RPBE//rev-vdW-DF2 predicts that the reaction Co(iPr-dad)2* → Co(CH3CH(CH3)NCHCNCH(CH3)CH3)(iPr-dad)* + H* on Si-terminated CoSi2(111) (iPr-dad: 1,4-diisopropyl-1,4-diazabutadiene) (remark: this method puts whole depositions too far uphill; close to its periodic image, so may depend on the cell's size) has a reaction energy (each species adsorbed separately) of -1.15 eV.
optB88-vdW//rev-vdW-DF2 predicts that the reaction Me-amd* → CH3NC(CH3)NCH2* + H* on Al-terminated RuAl(100) (Me-amd: N,N'-dimethylacetamidinate) (remark: not checked against measurements) has a reaction energy (each species adsorbed separately) of 0.34 eV.
optB88-vdW//r2SCAN+rVV10 gives the reaction Hf(NMe2)4 → HfC6H18N3* + C2H6N* (Hf(NMe2)4 = tetrakis(dimethylamido)hafnium) on (110)-oriented Mo with a (2×1) superstructure of O in threefold hollows (one O per two surface Mo atoms) (1.12 nm² supercell) (remark: not checked against measurements) a reaction energy (from the separated reactants to the adsorbed products, with the surface annealed) of -3.15 eV.
HSE06-D3(BJ)//r2SCAN+rVV10 gives the reaction O-[C5H13O2Si]* + MoO2Cl2 → O-MoOCl2(O[C5H13O2Si])* at a full inhibitor layer of trimethoxy(propyl)silane (bound by Si(nPr)(OMe)3 + H* → SiC5H13O2* + CH4O; 2.0 per nm²) on a-TiO2 with a surface OH coverage of 4.1 per nm² (1.46 nm² supercell) (remark: not checked against measurements; one patch of a glass that a learned potential made) a reaction energy (from the separated reactants to the adsorbed products) of -0.69 eV.